Calculated properties

| Crystal | Space group | Case | Method | Result |
|---|---|---|---|---|
| orthorhombic Ni3Rh2 | Immm | -1.5% biaxial strain in the (100) plane, other dimensions held | HSE03 | magnetic moment per atom 1.04 μB per atom |
| HgZn4Se2Te3 | R3m | - | PBEsol | formation enthalpy -0.41 eV/atom |